First-principles data

| Compound | Method | Surface energy [J/m2] |
|---|---|---|
| chalcopyrite copper gallium telluride (110) surface | r²SCAN | 0.4 |